{"compound": "Sr2Ag2CoO2S2", "space_group": "I4/mmm", "method": "PBEsol", "softest optical mode frequency at q = 0 (negative if unstable) [cm-1]": 33.11}
{"compound": "Sc4La3GaO12", "space_group": "P-1", "method": "optB88-vdW", "calculated band-gap energy [eV]": 3.08}
{"compound": "PtCuSbS2", "space_group": "Cmc21", "method": "r2SCAN", "remark": "doubtful: it includes the strain energy of another functional's geometry", "E_f [eV atom⁻¹]": -0.47}
{"compound": "PtAsTe", "space_group": "Pmn21", "method": "MACE-MPA-0 (machine-learned potential)", "softest optical mode frequency at q = 0 (negative if unstable) [cm-1]": 63.43}
{"compound": "rhombohedral tetraaluminium tricarbide", "system": "+0.75% biaxial strain parallel to (11-20)", "method": "r2SCAN+rVV10", "calculated smallest direct gap [eV]": 2.330}
{"compound": "MgZnSi2As4", "space_group": "Pc", "method": "PET-MAD-S 1.6 (machine-learned potential)", "average volume per atom [Å³ per atom]": 22.6}
{"compound": "ZrMoSi6", "space_group": "P4/mmm", "system": "with the lattice vectors of ZrMoAl6", "method": "r2SCAN+rVV10", "density of states N(E) averaged over approximately EF ± 0.2 eV [states/eV per atom]": 0.570, "degree of spin polarisation around EF [%]": -4.35, "maximum site-projected spin moment [μB]": 0.618}
{"compound": "Ti8Mo2NiPt", "space_group": "I4/mmm", "system": "-0.75% biaxial strain in the (100) plane", "method": "PBEsol", "softest optical mode frequency at q = 0 (negative if unstable) [cm-1]": 48.13}
{"compound": "TaIrCoNi", "space_group": "I-4m2", "method": "LDA", "total magnetic moment per atom [μB/atom]": 0.20}
{"compound": "VSn3Se8", "space_group": "P2/m", "method": "r2SCAN+D3(BJ)", "average volume per atom [Å³ per atom]": 24.8}
{"compound": "Ga4AlAsSb4", "space_group": "R3m", "method": "AM05", "E_f [eV atom⁻¹]": -0.14}
{"compound": "Ga2AlBP4", "space_group": "P3m1", "system": "-1.5% biaxial strain parallel to (10-10)", "method": "PBEsol", "average volume per atom [Å³ per atom]": 17.6}
{"compound": "CaTi2S5", "space_group": "C2", "method": "MACE-MPA-0 (machine-learned potential)", "softest optical mode frequency at q = 0 (negative if unstable) [cm-1]": -64.25}
{"compound": "NaTlI2", "space_group": "R3m", "method": "TASK", "electron band mass [mₑ]": 0.76}
{"compound": "LaYBi2O4Se2", "space_group": "Amm2", "method": "r2SCAN", "mean nearest-neighbour (NN) distance of yttrium for a coordination number of 4 [Å]": 2.262}
{"compound": "sodium cadmium orthophosphate", "space_group": "I-4", "system": "+1.5% biaxial strain parallel to (100)", "method": "PBEsol", "static εr": 6.0}